LaOH [R-3m], N substitutional on O, 1-in-8 replacement
functional: M06-SX
computed widest gap near the Fermi level: 1.908 eV
computed gap between filled and empty levels: 1.869 eV
net spin moment of the cell: 1 μB
largest spin moment on one atom: 0.565 μB

SnAg2BeSe4 [I-4]
functional: hybrid DFT (HSE06)
computed widest gap near the Fermi level: 1.462 eV
computed gap between filled and empty levels: 1.462 eV